Computed values

PBEsol predicts that the (11-20) surface of zirconium tantalum niobium nitride ZrTaNb2N4 [P3m1, No. 156] (4.5 Å film) has a ⟨dNN⟩ of 2.029 Å, an extent of the slab's atomic coordinates along the surface normal of 2.995 Å and a min. internuclear distance of 1.963 Å.
rev-vdW-DF2 gives a freestanding sheet of Fe6SSe5 [Pm, No. 6] (2 layers) (remark: doubtful) a ⟨dNN⟩ of 2.249 Å, a thickness t measured between outermost atomic centres of 8.245 Å and an average interlayer spacing of 5.418 Å.
PBE predicts that a (001) thin film of Li-Ag compound LiAg (about 9 Å thick, with Zn for the outermost Ag) has a ⟨dNN⟩ of 2.695 Å, a thickness t measured between outermost atomic centres of 7.744 Å and a substituent–host nearest-neighbor distance in the film of 2.639 Å.
PBEsol gives the (110) surface of Na-Hg-Sn compound Na2HgSn [F-43m, No. 216] (5.1 Å film) a ⟨dNN⟩ of 2.968 Å, an extent of the slab's atomic coordinates along the surface normal of 3.455 Å and a min. internuclear distance of 2.848 Å.
PBEsol predicts that the (11-20) surface of α-germanium telluride (4.2 Å film) has a ⟨dNN⟩ of 2.756 Å, an extent of the slab's atomic coordinates along the surface normal of 2.231 Å and a min. internuclear distance of 2.756 Å.
PBEsol gives a (11-20) thin film of zirconium tungsten carbide ZrWC2 (about 9 Å thick (on the ordered crystal's own axes), with Nb for the outermost W) a ⟨dNN⟩ of 2.155 Å, a thickness t measured between outermost atomic centres of 7.928 Å and a substituent–host nearest-neighbor distance in the film of 2.086 Å.
PBEsol predicts that the (11-20) surface of Be2BiI [P3m1] (4.1 Å film) (remark: doubtful: the cells may differ in a second way, such as a distortion that only some of them made, so their differences needn't come from the stated change) has a ⟨dNN⟩ of 2.400 Å, an extent of the slab's atomic coordinates along the surface normal of 3.236 Å and a min. internuclear distance of 2.386 Å.
PBEsol gives the (10-10) surface of TaSiC2 [P63mc, No. 186] (13.9 Å film) a ⟨dNN⟩ of 1.925 Å, an extent of the slab's atomic coordinates along the surface normal of 12.86 Å and a min. internuclear distance of 1.837 Å.